{"compound": "Ta4Mn", "space_group": "I4/m", "system": "(100) surface plane, 10.8 Å film", "method": "GGA-PBEsol", "surface energy γ [J/m2]": 3.05}
{"compound": "TiIr8", "space_group": "I4/mmm", "system": "(110) surface plane, 17.2 Å film", "method": "GGA-PBEsol", "surface energy γ [J/m2]": 3.14}
{"compound": "Lu2Pt", "space_group": "Pnma", "system": "(010) surface plane, 9.2 Å film", "method": "r²SCAN", "surface energy γ [J/m2]": 1.26}
{"compound": "CaY3Bi4", "space_group": "P2/c", "system": "(110) surface, 11.2 Å film", "method": "HSEsol", "remark": "doubtful: it includes the strain energy of another functional's geometry", "surface energy γ [J/m2]": 0.80}
{"compound": "Heusler NbNi2Ga", "system": "(110) surface plane, 8.4 Å film", "method": "vdW-DF-cx", "remark": "doubtful: it includes the strain energy of another functional's geometry", "surface energy γ [J/m2]": 2.32}
{"compound": "ordered Cd0.25Zn0.75S", "space_group": "Cm", "system": "(010) surface plane, 5.8 Å film", "method": "HSE", "surface energy γ [J/m2]": 0.42}
{"compound": "WPd4", "space_group": "I4/m", "system": "(001) surface, 9.6 Å film", "method": "GGA-PBEsol", "surface energy γ [J/m2]": 2.46}
{"compound": "Rb2TeO2F4", "space_group": "I4/m", "system": "(101) surface plane, 20.4 Å film", "method": "GGA-PBEsol", "surface energy γ [J/m2]": 0.10}